Q: What does sX-LDA give for InSbTeSSe [No. 6] (remark: doubtful: the cell and its end members may not have kept one structure)?
A: The enthalpy of mixing ΔH<sub>mix</sub> from the P21/m end members InSbS<sub>2</sub>Se and InSbTe<sub>2</sub>Se is 59.46 meV per atom.